Al (aluminium) in Fm-3m, randomly distributed Mg_Al substitutional defects, defect-to-lattice-site ratio 5.8:100; GGA-PBEsol; typical distance from Mg to the nearest Mg 3.64 Å; typical distance from Mg to the nearest Al 2.86 Å; typical distance from Al to the nearest Al 2.82 Å